Simulation summary

Q: What does r²SCAN give for the CrRe3C2 (0001) surface in P-6m2 (NM calculation)?
A: The γ_surf is 3.5 J/m2.

Q: What does r2SCAN+rVV10 give for the Al3SbP2 (110) surface in Cmc21?
A: The γ_surf is 0.9 J/m2.

Task: estimate the r2SCAN+rVV10 result for the GdO (11-26) surface in R-3m.
Answer: γ_surf 1.1 J/m2

Q: What does r²SCAN give for the (112) surface of La2Pt5B2 in P4/mmm?
A: The γ_surf is 0.8 J/m2.

Task: estimate the r²SCAN result for the (100) surface of KBiTe2 in Fd-3m.
Answer: γ_surf 0.2 J/m2

Task: estimate the r2SCAN+rVV10 result for the BeF2 (110) surface in C2/m.
Answer: γ_surf 0.2 J/m2

Q: What does r²SCAN give for the BaSrCaTeO6 (0001) surface in R3?
A: The γ_surf is 1.2 J/m2.

Q: What does r²SCAN give for the AgTi3Se6 (10-12) surface in P-31m?
A: The γ_surf is 0.3 J/m2.

Task: estimate the r²SCAN result for the La7IrO12 (0001) surface in R-3.
Answer: γ_surf 0.9 J/m2

Task: estimate the r2SCAN+rVV10 result for the InGa3S5 (10-10) surface in R32.
Answer: γ_surf 0.3 J/m2

Q: What does r²SCAN give for the Ni2Ge (11-24) surface in P63/mmc (NM calculation)?
A: The γ_surf is 1.6 J/m2.

Task: estimate the r²SCAN result for the CaY2O4 (100) surface in Fd-3m (remark: may be polar).
Answer: γ_surf 1.6 J/m2

Task: estimate the r²SCAN result for the NbGaAl (015) surface in Imm2.
Answer: γ_surf 1.3 J/m2

Task: estimate the r²SCAN result for the BaPd7ClF15 (10-11) surface in R3.
Answer: γ_surf 0.5 J/m2

Task: estimate the r²SCAN result for the (191) surface of Zr2Ru5Ga2 in Cmcm.
Answer: γ_surf 2.0 J/m2

Q: What does r²SCAN give for the (021) surface of La23PdO24(O2)12 in Pm (remark: may be polar)?
A: The γ_surf is 0.8 J/m2.

Q: What does r²SCAN give for the Ni4TlPb4Bi8 (010) surface in P21 (NM calculation)?
A: The γ_surf is 0.1 J/m2.

Task: estimate the r²SCAN result for the Ni2CuAl (110) surface in Fm-3m.
Answer: γ_surf 2.0 J/m2

Q: What does r²SCAN give for the Sr5Cu12HgSi6Se24 (111) surface in C2?
A: The γ_surf is 0.3 J/m2.

Q: What does r²SCAN give for the ThMnCu4 (110) surface in F-43m?
A: The γ_surf is 1.6 J/m2.

Task: estimate the r²SCAN result for the (01-1) surface of Al4Sn3Ta3S20 in P1.
Answer: γ_surf 0.1 J/m2

Task: estimate the PBEsol result for the Ni10In2Pb3Sn4Ge10 (010) surface in Amm2 (NM calculation).
Answer: γ_surf 0.4 J/m2

Q: What does r²SCAN give for the SrCaBiTaO6 (10-1) surface in P21?
A: The γ_surf is 0.8 J/m2.

Task: estimate the r²SCAN result for the TaNiB2 (114) surface in I41/amd.
Answer: γ_surf 2.8 J/m2